Computed values

According to r2SCAN meta-GGA, Mg11HgB18O39 in P3m1 has a total magnetic moment per atom of 0.00 μB/atom. At the r2SCAN meta-GGA level, Mo3Pd2 in #139 shows a total magnetic moment per atom of 0.00 μB/atom. At the r2SCAN meta-GGA level, NaCo4Be2As2 in P4/mmm (remark: the magnetic order is undecided) shows a total magnetic moment per atom of 0.00 μB/atom. At the r2SCAN+rVV10 level, Cs2Ba3Au18 in #166 shows a total magnetic moment per atom of 0.00 μB/atom. According to r2SCAN+U, MnAs2O6 in #193 has a total magnetic moment per atom of 0.00 μB/atom. At the r2SCAN meta-GGA level, La5YIr3 in #8 shows a total magnetic moment per atom of 0.00 μB/atom. At the DFT-LDA level, YPdPt2 in #123 shows a total magnetic moment per atom of 0.00 μB/atom. At the r2SCAN meta-GGA level, Ca6Te2O13 in P1 shows a total magnetic moment per atom of 0.00 μB/atom. At the r2SCAN+rVV10 level, Mg26SnAs18 in R-3m shows a total magnetic moment per atom of 0.00 μB/atom. According to r2SCAN meta-GGA, Al2Ge2O7 in P-1 has a total magnetic moment per atom of 0.00 μB/atom. At the r2SCAN+rVV10 level, PdIn2O4 in #14 shows a total magnetic moment per atom of 0.00 μB/atom. According to r2SCAN+U, Ca3VO4 in #65 has a total magnetic moment per atom of 0.00 μB/atom. According to r2SCAN meta-GGA, lammerite (Cu3(AsO4)2) has a total magnetic moment per atom of 0.00 μB/atom. According to HSE06 hybrid DFT, SiC in #58 has a total magnetic moment per atom of 0.00 μB/atom. According to r2SCAN+rVV10, Sn2Se3 in #12 has a total magnetic moment per atom of 0.00 μB/atom. According to r2SCAN meta-GGA, Nb6GaC4 in #63 has a total magnetic moment per atom of 0.00 μB/atom. At the r2SCAN meta-GGA level, Zn2GaO3F in #76 shows a total magnetic moment per atom of 0.00 μB/atom. At the r2SCAN meta-GGA level, HfTaN3 in R3c shows a total magnetic moment per atom of 0.00 μB/atom. According to r2SCAN meta-GGA, La3RuPt2In3 in #189 has a total magnetic moment per atom of 0.00 μB/atom. According to r2SCAN meta-GGA, InVO4 in P-1 has a total magnetic moment per atom of 0.00 μB/atom. At the r2SCAN meta-GGA level, ordered HfGe0.5Si1.5 in #59 shows a total magnetic moment per atom of 0.00 μB/atom. At the r2SCAN meta-GGA level, Zr5Sb4 in #193 shows a total magnetic moment per atom of 0.00 μB/atom. According to r2SCAN+rVV10, K2Sr2Mg5Ti2Sb6TeO30 in #146 has a total magnetic moment per atom of 0.00 μB/atom. At the HSE06+D3 level, BaS in #63 shows a total magnetic moment per atom of 0.00 μB/atom.